cubic intermetallic Mn2HfAl (Fm-3m) | r2SCAN | ρ: 8.44 g/cm^3 | decomposition energy (negative if stable): 105 meV/atom | cohesion energy: 4.32 eV per atom | total DOS at the Fermi energy: 0.80 per eV per atom
tetragonal Sr2La2CuO2N2 (I4/mmm) | r2SCAN | ρ: 6.14 g/cm^3 | decomposition energy (negative if stable): 75 meV/atom | cohesion energy: 5.33 eV per atom | total DOS at the Fermi energy: 0.17 per eV per atom
hexagonal CsTi2W7Si18N36 (P-6m2) | r2SCAN | ρ: 4.92 g/cm^3 | decomposition energy (negative if stable): 33 meV/atom | cohesion energy: 6.17 eV per atom | total DOS at the Fermi energy: 0.13 per eV per atom
monoclinic scandium indium oxide (ScIn7O12) (C2/c) | r2SCAN | ρ: 6.66 g/cm^3 | decomposition energy (negative if stable): 14 meV/atom | cohesion energy: 4.83 eV per atom
orthorhombic Sm2ReBC (Pnma) | r2SCAN | ρ: 9.14 g/cm^3 | decomposition energy (negative if stable): 88 meV/atom | total DOS at the Fermi energy: 0.43 per eV per atom
Hf4N3 (R3m) | r2SCAN | ρ: 13.55 g/cm^3 | decomposition energy (negative if stable): 53 meV/atom | cohesion energy: 7.33 eV per atom | total DOS at the Fermi energy: 0.38 per eV per atom
trigonal vanadium cadmium carbide (V10Cd3C5) (P-3m1) | r2SCAN | ρ: 6.76 g/cm^3 | cohesion energy: 5.32 eV per atom | total DOS at the Fermi energy: 0.487 per eV per atom
lanthanum iron garnet (La3Fe5O12) | r2SCAN+U | ρ: 5.66 g/cm^3 | decomposition energy (negative if stable): 17 meV/atom
CoTi3TaO10 (P-1) | r2SCAN+U | ρ: 5.13 g/cm^3
orthorhombic intermetallic Mg7Pt23Au4 (Cmmm) | r2SCAN | ρ: 17.19 g/cm^3 | decomposition energy (negative if stable): 20 meV/atom | cohesion energy: 5.10 eV per atom | total DOS at the Fermi energy: 0.68 per eV per atom
tetragonal intermetallic HfBi2 (I4/mmm) | r2SCAN+rVV10 | ρ: 11.75 g/cm^3 | cohesion energy: 4.06 eV per atom | total DOS at the Fermi energy: 0.487 per eV per atom
monoclinic beryllium selenide (Be13Se15) (Cm) | r2SCAN+rVV10 | ρ: 4.28 g/cm^3 | decomposition energy (negative if stable): 46 meV/atom | cohesion energy: 4.08 eV per atom
rhombohedral TlGeCl3 (R3m) | r2SCAN+rVV10 | ρ: 4.28 g/cm^3 | cohesion energy: 3.12 eV per atom
chalcopyrite CuGaTe2 (I-42d) | r2SCAN | ρ: 5.91 g/cm^3 | decomposition energy (negative if stable): -36 meV/atom | cohesion energy: 3.16 eV per atom; vs observed: density = 5.99 g/cm³ (chalcopyrite), cohesive energy = 3.239 eV per atom (heat of atomization)
monoclinic chromium titanium tantalum oxide (CrTiTaO6) (Pc) | r2SCAN+U | ρ: 6.56 g/cm^3 | decomposition energy (negative if stable): 24 meV/atom
orthorhombic dysprosium nickel hydride (Dy2Ni4H) (Imm2) | r2SCAN | ρ: 10.01 g/cm^3 | total DOS at the Fermi energy: 0.468 per eV per atom
triclinic Ge3Nb3O14 (P-1) | r2SCAN | ρ: 5.40 g/cm^3 | decomposition energy (negative if stable): 129 meV/atom | cohesion energy: 5.74 eV per atom
orthorhombic cobalt nickel bismuth sulfide (CoNi2Bi2S2) (I2_12_12_1) | r2SCAN+rVV10 | ρ: 8.75 g/cm^3 | decomposition energy (negative if stable): 55 meV/atom | cohesion energy: 3.96 eV per atom | total DOS at the Fermi energy: 0.33 per eV per atom
Ba2N (Fd-3m) | r2SCAN+rVV10 | ρ: 4.80 g/cm^3 | decomposition energy (negative if stable): 46 meV/atom | cohesion energy: 3.67 eV per atom | total DOS at the Fermi energy: 0.08 per eV per atom
hexagonal barium niobium oxide (Ba4Nb2O9) (P6_3/m) | r2SCAN | ρ: 5.49 g/cm^3 | cohesion energy: 6.25 eV per atom
CoIr4Zn2SiB2 (P4/mbm) | r2SCAN | ρ: 14.14 g/cm^3 | decomposition energy (negative if stable): 35 meV/atom | cohesion energy: 5.69 eV per atom | total DOS at the Fermi energy: 0.15 per eV per atom
rhombohedral Mg3Sc6Zr2Te14Se2 (R3m) | r2SCAN | ρ: 4.85 g/cm^3 | decomposition energy (negative if stable): 30 meV/atom | cohesion energy: 4.17 eV per atom
K7La5H2O10 (R-3m) | r2SCAN | ρ: 4.12 g/cm^3 | decomposition energy (negative if stable): 7 meV/atom | cohesion energy: 4.87 eV per atom
Ta3CdP2S2 (R-3m) | r2SCAN | ρ: 8.89 g/cm^3 | cohesion energy: 5.65 eV per atom | total DOS at the Fermi energy: 0.356 per eV per atom
monoclinic intermetallic SrMg6Zn3 (P2_1/m) | r2SCAN | ρ: 3.23 g/cm^3 | decomposition energy (negative if stable): 30 meV/atom | cohesion energy: 1.75 eV per atom | total DOS at the Fermi energy: 0.38 per eV per atom
orthorhombic intermetallic NdErNi (Cmcm) | r2SCAN | ρ: 8.34 g/cm^3 | decomposition energy (negative if stable): 39 meV/atom | total DOS at the Fermi energy: 0.75 per eV per atom
orthorhombic Li3SbTe3 (Pna2_1) | r2SCAN | ρ: 4.34 g/cm^3 | decomposition energy (negative if stable): 42 meV/atom | cohesion energy: 2.78 eV per atom
hexagonal potassium scandium molybdenum sulfide (KScMo12S26) (P-6) | r2SCAN | ρ: 3.56 g/cm^3 | decomposition energy (negative if stable): 63 meV/atom | cohesion energy: 4.75 eV per atom
ScAl2Ge (I4/mmm) | r2SCAN | ρ: 4.11 g/cm^3 | decomposition energy (negative if stable): 44 meV/atom | cohesion energy: 4.21 eV per atom | total DOS at the Fermi energy: 0.26 per eV per atom
monoclinic Sc4Zr2SiN8 (C2/m) | r2SCAN | ρ: 4.73 g/cm^3 | decomposition energy (negative if stable): 207 meV/atom | cohesion energy: 6.42 eV per atom | total DOS at the Fermi energy: 0.01 per eV per atom
zircon-type ZrSiO4 | r2SCAN | ρ: 4.63 g/cm^3 | decomposition energy (negative if stable): -40 meV/atom | cohesion energy: 7.04 eV per atom; vs observed: density = 4.68 g/cm³ (zircon, theoretical density)
trigonal Al3SbTe3 (P-3m1) | r2SCAN+rVV10 | ρ: 4.24 g/cm^3 | cohesion energy: 3.44 eV per atom